Compound  Case  Method  Remark  Result
wurtzite-type ZnO with lithium substituted on 16.7% and yttrium on 16.7% of the cation sites  stress-free, one quasi-random Zn32Li8Y8O48 cell  DFT-PBEsol  not checked against measurements  open-circuit longitudinal sound velocity along the c axis 5.74 km s⁻¹
clean tungsten (110) surface  H2 adsorbed on a full inhibitor layer of acetylacetone (enol) (bound by Hacac → C5H7O2* + ½ H2; 2.7 per nm²), 1.48 nm² cell, gas at 10 Pa  transition-state theory on r2SCAN+rVV10  this method missed its lab check on layers' densities and losses  log10 of the equilibrium fractional coverage by the intact molecule at 250 °C, ignoring reactions -7.6